Calculated properties

- gaseous Rh(hfac)(cod), name: (1,5-cyclooctadiene)(hexafluoroacetylacetonato)rhodium: G0W0@ωB97X-D3(BJ)//ωB97X-D3(BJ) (remark: not checked against measurements) binding energy of occupied level 7 (counted from the highest, with levels of like energy grouped) 10.1 eV, binding energy of occupied level 8 (counted from the highest, with levels of like energy grouped) 11.3 eV, binding energy of occupied level 9 (counted from the highest, with levels of like energy grouped) 11.8 eV, binding energy of occupied level 10 (counted from the highest, with levels of like energy grouped) 12.0 eV, binding energy of occupied level 11 (counted from the highest, with levels of like energy grouped) 12.7 eV, binding energy of occupied level 12 (counted from the highest, with levels of like energy grouped) 12.9 eV
- F diffusion along the coincidence interface of Rh(111) with bcc Ta(110), CSL-type match of 6:5 surface cells, in-plane rotation 19.5°, Ta strain -0.4% and -2.4%: GGA-PBEsol (remark: the same calculation in r2SCAN missed its lab check; an idealized interface; metastable, as the host can rebuild around the defect) energy of the pair of substitutional F and a vacancy on Rh sites above the most stable state of F there 0.73 eV